{"formula": "BeCd3TeSe3", "sg": "R3m, No. 160", "xc": "MS2", "remark": "doubtful: it includes the strain energy of another functional's geometry", "energy of mixing from BeCd3Se4 and BeCd3Te4 in the P-43m structure [meV/atom]": 12.63}